Computed values

Calculations on CoNiAgAl3 (P4mm) with SCAN yield a net spin moment of 0.1 Bohr magnetons per atom. Calculations on tetragonal HfNb2WO10 (P4, tetragonal) (10 GPa) with MS-PBEl yield a strong-absorption onset (α = 10 μm⁻¹) of 3.929 eV, a spectral reflectance at 589 nm of 17.33 %, a refractive index at 589 nm of 2.426, a k at 589 nm of 0.001, a refractive index at 193 nm of 2.034 and a k at 193 nm of 1.456. With PBEsol, we obtain for cubic ordered Al0.75Ga0.25 (Pm-3m, cubic) an average electron speed at the Fermi level of 12.87 10⁵ m/s. Calculations on tetragonal CoCuAgAl3 (I4/mmm, tetragonal) with HSE06 (remark: doubtful: it includes the strain energy of another functional's geometry) yield a ΔEf of -0.2 eV atom⁻¹. With MACE-MPA-0 (machine-learned potential), we obtain for orthorhombic MoWCo4Ni2 (Cmmm, orthorhombic) (+1.2% isotropic strain within the (010) plane) an atomic volume of 12 A^3/atom. Calculations on Na4MgSi2Se6 (C2) with PBEsol yield a calculated direct gap Eg,dir of 2.769 eV. When Na4MgSi2Se6 (C2) is measured, the band gap is 2.85 eV (monoclinic). With r2SCAN+D3(BJ), we obtain for trigonal WMo3S2Se6 (P3m1, trigonal) a median energy of optical transitions of 3.976 eV. With PBEsol, we obtain for V2AlC MAX phase (P6_3/mmc, hexagonal) (+1.5% isotropic strain within the (10-10) plane) a calculated bandgap energy of 0.0 eV. Measurements on unstrained V2AlC (MAX phase, P63/mmc) find a band gap of 0 eV (a metal, no gap).